Simulation summary

In-Ga-Zn oxide (amorphous, 3:1:2 metal atomic ratio), nearest metal to an H on metal at interstitial H (charge -1) / r2SCAN ΔSCF (remark: not checked against measurements; a learned potential made the glass; some sites aren't minima in HSE06; some sites include a lasting rearrangement of the glass; most sites probably have a lower form) / dispersion (1 s.d.) of gallium 2p core-level shifts among the 5 such sites occupied by gallium 0.21 eV / dispersion (1 s.d.) of zinc 2p core-level shifts among the 13 such sites occupied by zinc 0.22 eV
a 6-atom Sb cluster on bare RuO2(110), unreacted with the surface / DFT (PBEsol) (remark: the same calculation in r2SCAN+rVV10 missed its lab check; a larger cell may hold a lower, longer shape; the slab's magnetism may be an artefact) / heaped or upright form energy, taken relative to the flat-lying form 0.83 eV
rutile germanium dioxide, complex formed by a substitutional Al impurity at the Ge site and a substitutional Al impurity at the Ge site, charge 0, spin 1, about Cs symmetry, nucleus: Al with 6 O at 1.85 to 2.02 Å, part of the defect, 2.02 Å from the atom with the most spin / r2SCAN on HSE06 geometries (remark: the isotropic part lacks core polarization) / a_iso(²⁷Al) -7.32 MHz / axial part b of the aluminum-27 hyperfine interaction (A∥ = A_iso + 2b) 0.37 MHz
gaseous GaCl(NMe2), name: chloro(dimethylamido)gallium / r2SCAN-D4//ωB97X-D3(BJ) (remark: not checked against measurements; the ion is at best metastable) / IE_ad 7.33 eV
the reaction Hf(MeCp)2N* → Hf(MeCp)2* + N* on Hf/N-terminated HfN(100) / r2SCAN+rVV10//rev-vdW-DF2 (remark: the same calculation in rev-vdW-DF2 missed its lab check; an adsorbate's ring lies on the surface, and has nearly left its metal; the barrier may be far too high, as the path may not begin at the reactant's lowest pose) / energy barrier for the surface reaction from the adsorbed initial state 2.86 eV
the reaction Ru(Me-amd)2(CO)2* → Ru(Me-amd)(CO)2* + Me-amd* on Ru/Si-terminated CsCl-type RuSi(110), Me-amd: N,N'-dimethylacetamidinate / RPBE//rev-vdW-DF2 (remark: the path may rise further; only an estimate, as no saddle converged; the reactant is unbound in this method, so this means little) / energy barrier for the surface reaction from the adsorbed initial state 0.69 eV
SiH2I adsorbed on Si-terminated tetragonal WSi2(112) precovered with 14.5 Si per nm², 1.24 nm² cell / optB88-vdW//rev-vdW-DF2 (remark: the same calculation in rev-vdW-DF2 missed its lab check on clean surfaces; an adsorbed state may be short-lived; the search may have missed a lower arrangement of the layer) / reaction energy to form it from the gases SiH4, HI and H2 -1.86 eV
AlN(000-1) with co-adsorbed H on surrounding sites, reaction C2H5* → C2H5(g) (desorption of a radical) at a surface N atom, θ_H = 0.75 ML, neighbouring N site occupied by H, cell area 1.00 nm² / RPBE//r2SCAN+rVV10 (remark: not checked against measurements) / desorption energy 2.85 eV